{"formula": "(001)-oriented Si slab with an extra 1 O, 1 Si and 1 H in arrangement 53465f", "xc": "PBEsol", "E − E_initial [eV]": -0.33}